Calculated properties

When a (010)-oriented Mn₂Fe₃ surface in Fmmm, no. 69 (3.9 Å film) is calculated with optB88-vdW (remark: doubtful), the magnetic moment is 1.3 Bohr magnetons per atom.